DFT results

## La3Y3InGa2Ge3 (C2), (001)-plane biaxial strain: +1.5%
DFT-HSE06 results
calculated band-gap energy: 0.00 eV

## SbBr3 (P-1), at 3 GPa
evGW0@r2SCAN results
calculated band-gap energy: 3.04 eV

## PbCd3Se3Te (Pmm2), (010)-plane biaxial strain: -1.5%
DFT-PBEsol results
calculated band-gap energy: 1.31 eV

## Ta2NbMo5 (C2/m)
DFT-HSE06 results
calculated band-gap energy: 0.00 eV

## La2SeSAt2 (Cm)
HSE06+D3(BJ) results
calculated band-gap energy: 2.99 eV

## TiNbNi2Zn2 (P-3m1), -1% [1-100] uniaxial strain
DFT-HSE06 results
calculated band-gap energy: 0.00 eV

## Ti3VC2Si2 (P3m1)
DFT-r2SCAN results
calculated band-gap energy: 0.00 eV

## InGa2AlO6 (R-3), (0001)-plane biaxial strain: -0.75%
r2SCAN+D3(BJ)-ATM results
calculated band-gap energy: 3.54 eV

## Ga2AlN2P (Imm2)
DFT-HSE06 results
calculated band-gap energy: 1.03 eV

## HfGeSe4 (I41/a), +2.4% [100] uniaxial strain
HSE12s results
calculated band-gap energy: 0.00 eV

## NaCl-type strontia, (110)-plane biaxial strain: +2.4%
PBEsol+D3 results
calculated band-gap energy: 3.09 eV
experiment: unstrained SrO (Fm-3m): band gap = 6.0 eV

## TaPd6Al (P4/mmm)
DFT-HSE06 results
calculated band-gap energy: 0.00 eV

## CsRb2InBr4 (P2/m)
DD-r2SCANH results
calculated band-gap energy: 5.43 eV

## MoNbRuCu (P2/m), cell parameters taken from TaNbRuCu
r2SCAN+rVV10 results
calculated band-gap energy: 0.00 eV

## BaCaScTaO6 (F-43m)
GW (G0W0 from HSE06) results
calculated band-gap energy: 5.44 eV

## YScV2O8 (I-4)
DFT-HSE06 results
calculated band-gap energy: 4.06 eV